Simulation summary

Compound	Symmetry	Functional	Result
cubic FeMn<sub>2</sub>Si	F-43m, cubic	r2SCAN meta-GGA	manganese 3d density of states at the Fermi energy per eV per manganese atom 0.49; iron 3d density of states at the Fermi energy per eV per iron atom 0.45; silicon 3p density of states at the Fermi energy per eV per silicon atom 0.063
monoclinic SnLa<sub>6</sub>Ge<sub>2</sub>Te<sub>3</sub>	C2/m, monoclinic	r2SCAN+rVV10	tellurium 5s density of states at the Fermi energy per eV per tellurium atom 0.00; tellurium 5p density of states at the Fermi energy per eV per tellurium atom 0.035
orthorhombic Zn<sub>5</sub>Au<sub>3</sub>Ba<sub>2</sub>	Ibam, orthorhombic	r2SCAN meta-GGA	barium 5d density of states at the Fermi energy per eV per barium atom 0.82; gold 5d density of states at the Fermi energy per eV per gold atom 0.047; zinc 3d density of states at the Fermi energy per eV per zinc atom 0.005
Ti3Fe2Ga3	P-62m	r2SCAN meta-GGA	titanium 3d density of states at the Fermi energy per eV per titanium atom 0.61; iron 3d density of states at the Fermi energy per eV per iron atom 0.89; gallium 4s density of states at the Fermi energy per eV per gallium atom 0.035; gallium 4p density of states at the Fermi energy per eV per gallium atom 0.24
rhombohedral AlNi<sub>8</sub>La<sub>3</sub>	R3m, rhombohedral	r2SCAN meta-GGA	lanthanum 5d density of states at the Fermi energy per eV per lanthanum atom 0.41; lanthanum 4f density of states at the Fermi energy per eV per lanthanum atom 0.057; nickel 3d density of states at the Fermi energy per eV per nickel atom 0.50; aluminum 3p density of states at the Fermi energy per eV per aluminum atom 0.52
tetragonal Ru<sub>2</sub>ZrHf	P4/mmm, tetragonal	r2SCAN meta-GGA	hafnium 5d density of states at the Fermi energy per eV per hafnium atom 0.19; zirconium 4d density of states at the Fermi energy per eV per zirconium atom 0.21; ruthenium 4d density of states at the Fermi energy per eV per ruthenium atom 0.13
orthorhombic Al<sub>3</sub>IrSc<sub>4</sub>	Pmmm, orthorhombic	r2SCAN meta-GGA	scandium 3d density of states at the Fermi energy per eV per scandium atom 0.33; iridium 5d density of states at the Fermi energy per eV per iridium atom 0.33; aluminum 3p density of states at the Fermi energy per eV per aluminum atom 0.12
YAg2GeSe4	Cm	r2SCAN meta-GGA	silver 4d density of states at the Fermi energy per eV per silver atom 0.18; yttrium 4d density of states at the Fermi energy per eV per yttrium atom 0.12; germanium 4s density of states at the Fermi energy per eV per germanium atom 0.25; germanium 4p density of states at the Fermi energy per eV per germanium atom 0.15; selenium 4p density of states at the Fermi energy per eV per selenium atom 0.37
tetragonal Mn<sub>5</sub>Nb<sub>4</sub>Sc	P4/mmm, tetragonal	r2SCAN meta-GGA	scandium 3d density of states at the Fermi energy per eV per scandium atom 1.19; niobium 4d density of states at the Fermi energy per eV per niobium atom 0.45; manganese 3d density of states at the Fermi energy per eV per manganese atom 0.52
tetragonal NaCsN<sub>4</sub>	I4<sub>1</sub>/amd, tetragonal	r2SCAN meta-GGA	nitrogen 2p density of states at the Fermi energy per eV per nitrogen atom 0.43
orthorhombic Cr<sub>2</sub>In<sub>2</sub>F<sub>7</sub>	Cmmm, orthorhombic	r2SCAN+U	indium 5s density of states at the Fermi energy per eV per indium atom 0.54; indium 5p density of states at the Fermi energy per eV per indium atom 0.040; chromium 3d density of states at the Fermi energy per eV per chromium atom 0.052; fluorine 2p density of states at the Fermi energy per eV per fluorine atom 0.041
cubic Bi<sub>5</sub>Se<sub>8</sub>	F-43m, cubic	r2SCAN+rVV10	bismuth 6s density of states at the Fermi energy per eV per bismuth atom 0.23; bismuth 6p density of states at the Fermi energy per eV per bismuth atom 0.043; selenium 4p density of states at the Fermi energy per eV per selenium atom 0.78